Within HSE06+D3(BJ), trigonal TaWSSe$_{3}$ [P3m1] is found to have a computed energy gap of 0.00 eV.
Within HSEsol, AlSiSe [R-3m] (on the lattice of AlSiS) is found to have a computed energy gap of 1.40 eV.
Hf2ZrSnSe8 [C2/m] was studied in r2SCAN+rVV10, where its computed energy gap equals 0.00 eV.
As measured, KBr (phase not stated) has a band gap of 7.4 eV (single crystal, direct). Within sX-LDA, KBr [P42/mnm] is found to have a computed energy gap of 4.84 eV.
orthorhombic In$_{4}$GaPAs$_{4}$ [Imm2] (-1.6% uniaxial strain parallel to [010]) was studied in HSE06, where its computed energy gap equals 0.60 eV.
Within LDA, SrLaAu2P2 [P-3m1] (-3.6% uniaxial strain along [11-20], other dimensions held) is found to have a computed energy gap of 0.00 eV.
tetragonal LaPdP [I4$_{1}$md] was studied in HSE06, where its computed energy gap equals 0.00 eV.
Within HSE06, Au2ZnSb [R3m] is found to have a computed energy gap of 0.00 eV.
monoclinic Ag$_{3}$Sc$_{2}$InSe$_{6}$ [C2/m] was studied in RS-DDH, where its computed energy gap equals 1.93 eV.
orthorhombic BaMg$_{2}$P$_{2}$ [Fddd] was studied in HSE06, where its computed energy gap equals 1.61 eV.
Within LDA, CsTlCu2Cl4 [I222] is found to have a computed energy gap of 2.69 eV.
Within DD-RSH-CAM, GaB4As5 [Cm] is found to have a computed energy gap of 1.11 eV.
CaMgS2 [Cmcm] was studied in GGA-PBEsol, where its computed energy gap equals 2.80 eV.
tetragonal Mo$_{4}$VRu [P4/mmm] (cell parameters taken from Nb$_{4}$VRu) was studied in HSE06, where its computed energy gap equals 0.00 eV.
Within HSEsol, orthorhombic SrO$_{2}$ (strontium peroxide) [Cmcm] (+2.25% strain along [001], no Poisson relaxation) is found to have a computed energy gap of 4.32 eV.
Mg3ZnO2S2 [Pmm2] was studied in r²SCAN, where its computed energy gap equals 2.31 eV.
Within LDA, tetragonal WPt$_{2}$Ni [I4/mmm] (cell parameters taken from WRu$_{2}$Ni) is found to have a computed energy gap of 0.00 eV.
Within HISS, monoclinic La$_{2}$Al$_{2}$S [C2/m] is found to have a computed energy gap of 0.00 eV.
tetragonal SrAg$_{5}$In [I$\bar{4}$m2] was studied in HSE12s, where its computed energy gap equals 0.00 eV.
Within HISS, monoclinic BaAs$_{2}$P [C2/m] is found to have a computed energy gap of 1.22 eV.
Within r2SCAN+D3(BJ), Hf3S2Se3Te [P3m1] (-2.4% biaxial strain in the (0001) plane) is found to have a computed energy gap of 0.00 eV.
As measured, unstrained SnS (phase not stated) has a band gap of 1.1 eV (indirect, bulk). orthorhombic SnS (tin monosulfide) [Cmc2$_{1}$] (-1.5% isotropic strain within the (001) plane) was studied in r2SCANh, where its computed energy gap equals 1.59 eV.
orthorhombic In$_{4}$GaAsSb$_{4}$ [Imm2] (under 3 GPa) was studied in HSE06, where its computed energy gap equals 0.50 eV.
orthorhombic YPb$_{2}$ [Cmcm] (+1.5% biaxial (100) strain at constant perpendicular cell length) was studied in HSE06, where its computed energy gap equals 0.00 eV.
Within GAM, VO2F [Imma] (on the lattice of TaO2F) is found to have a computed energy gap of 0.17 eV.
Within HSE06, AgAu2PS4 [I-42m] is found to have a computed energy gap of 1.24 eV.
rhombohedral CaZrO$_{3}$ (calcium zirconate) [R$\bar{3}$c] (cell parameters taken from SrZrO$_{3}$) was studied in HSE06, where its computed energy gap equals 5.24 eV.
Within HSE06, orthorhombic Si$_{3}$CSn$_{2}$ [Imm2] (-0.75% isotropic strain within the (100) plane) is found to have a computed energy gap of 0.00 eV.
rhombohedral Ti$_{2}$Pd$_{2}$GeSi [R3m] was studied in TASK, where its computed energy gap equals 0.90 eV.
Hf2GeN4 [I-42d] (+2.4% uniaxial strain along [001], other dimensions held) was studied in DD-RSH-CAM, where its computed energy gap equals 3.23 eV.
Cd3SnSe4 [I-42m] (+2% uniaxial strain along [100]) was studied in HSEsol, where its computed energy gap equals 1.50 eV.
Within AM05, rhombohedral Zn$_{5}$S$_{2}$SeTe$_{2}$ [R3m] is found to have a computed energy gap of 0.50 eV.